Simulation summary

HSE06 ΔSCF on r²SCAN geometries run on monoclinic ZrO2 in P21/c, vanadium (V, which isn't a vacancy) on Zr's site, charge +1, atom: Zr with 7 O at 2.04 to 2.34 Å, 3.9 Å from the defect (remark: such values missed their lab check, which had only other elements) finished: Zr 3d binding energy shift with respect to the pristine bulk = 0.42 eV